Simulation summary

compound  space group  case  method  remark  result
Cr4N  Cmmm  7.5 GPa  hybrid DFT (HSE06)  -  frequency of the lowest Γ-point optical mode (negative values denote imaginary frequencies) -187.0 cm-1
BaPbF6  R-3  applied [1-100]–[0001] shear of +6.75%  DFT-PBEsol  -  frequency of the lowest Γ-point optical mode (negative values denote imaginary frequencies) 73.98 cm-1; average high-frequency dielectric constant 2.781; directionally averaged long-wavelength refractive index 1.668
KICl2  R-3m  on the lattice of RbICl2  DFT (r2SCAN)  -  frequency of the lowest Γ-point optical mode (negative values denote imaginary frequencies) 14.94 cm-1
CuYSn  P63mc  -  hybrid DFT (HSE06)  -  frequency of the lowest Γ-point optical mode (negative values denote imaginary frequencies) 100.6 cm-1
TaNb2Co2Mo  Cmmm  in the unit cell of TaNb2W2Mo  DFT-PBEsol  -  frequency of the lowest Γ-point optical mode (negative values denote imaginary frequencies) 39.30 cm-1
MgSc2GeO6  P-3m1  (0001) biaxial strain, ε = -0.8%  LDA+SOC  -  frequency of the lowest Γ-point optical mode (negative values denote imaginary frequencies) 42.74 cm-1
B3NP2  Imm2  under uniaxial strain of +1.2% in the [001] direction  DFT-PBEsol  -  frequency of the lowest Γ-point optical mode (negative values denote imaginary frequencies) 286.9 cm-1; lattice thermal conductivity (κxx + κyy + κzz)/3 at 300 K 119.3 W/m·K; orientation-averaged phonon thermal conductivity at 300 K for isotopically pure material 125.6 W/m·K
TaNb4Mo  Cmmm  under uniaxial strain of -2% in the [100] direction  PET-OMAD-S (machine-learned potential)  -  frequency of the lowest Γ-point optical mode (negative values denote imaginary frequencies) 108.7 cm-1
TaRhSn  F-43m  -  DFT (r2SCAN)  -  frequency of the lowest Γ-point optical mode (negative values denote imaginary frequencies) 162.0 cm-1; lattice thermal conductivity (κxx + κyy + κzz)/3 at 300 K 19.21 W/m·K; orientation-averaged phonon thermal conductivity at 300 K for isotopically pure material 19.60 W/m·K
Sr3ZnGe3Si2  P-62m  -  MACE-MPA-0 (machine-learned potential)  -  frequency of the lowest Γ-point optical mode (negative values denote imaginary frequencies) -87.41 cm-1
LaPdIn3  I4mm  -  MACE-MPA-0 (machine-learned potential)  -  frequency of the lowest Γ-point optical mode (negative values denote imaginary frequencies) 45.91 cm-1
CsTlCaBrI3  Imm2  -  HISS  -  frequency of the lowest Γ-point optical mode (negative values denote imaginary frequencies) -32.94 cm-1
RhGe2  Fm-3m  -  DFT (r2SCAN)  -  frequency of the lowest Γ-point optical mode (negative values denote imaginary frequencies) 162.1 cm-1
Ca4N2ClI  P-6m2  8 GPa  DFT-PBEsol  -  frequency of the lowest Γ-point optical mode (negative values denote imaginary frequencies) 81.99 cm-1
α-PbO  P4/nmm  +1.5% biaxial strain in the (110) plane  r2SCAN+rVV10  -  frequency of the lowest Γ-point optical mode (negative values denote imaginary frequencies) 82.90 cm-1
TaZr2Mn  Immm  -  HISS  -  frequency of the lowest Γ-point optical mode (negative values denote imaginary frequencies) 51.60 cm-1
ZnMn3Te4  R3m  -  SevenNet-0 (machine-learned potential)  not the ground state  frequency of the lowest Γ-point optical mode (negative values denote imaginary frequencies) 21.74 cm-1
SrCu2Te2  I4/mmm  under uniaxial strain of +1.2% in the [100] direction  DFT-PBEsol  -  frequency of the lowest Γ-point optical mode (negative values denote imaginary frequencies) 29.62 cm-1
ZrCu2Ga  Fm-3m  -  DFT-PBEsol  -  frequency of the lowest Γ-point optical mode (negative values denote imaginary frequencies) 140.0 cm-1
Ta3Cr  P4/mmm  (100) biaxial strain, ε = -2%  hybrid DFT (HSE06)  -  frequency of the lowest Γ-point optical mode (negative values denote imaginary frequencies) 68.40 cm-1
W2Nb  Cmcm  (100) biaxial strain, ε = +1.2%  PET-OMAD-S (machine-learned potential)  -  frequency of the lowest Γ-point optical mode (negative values denote imaginary frequencies) 119.2 cm-1
Ti6Si2C  P4/mmm  -  PET-MAD-S 1.6 (machine-learned potential)  -  frequency of the lowest Γ-point optical mode (negative values denote imaginary frequencies) 162.5 cm-1
Sr2AlAsO6  Fm-3m  under uniaxial strain of +2% in the [111] direction  DFT-PBEsol  -  frequency of the lowest Γ-point optical mode (negative values denote imaginary frequencies) 72.11 cm-1
2H-Si  -  (11-20) biaxial strain, ε = +1%  DFT (r2SCAN)  -  frequency of the lowest Γ-point optical mode (negative values denote imaginary frequencies) 112.6 cm-1